Calculated properties

Formula	Symmetry	Case	Method	Energy of substitution [eV]
GaP	I-4m2	Al substituting for Ga, under +2.4% of biaxial strain in the (001) plane, 1 in 16	PBEsol	-0.32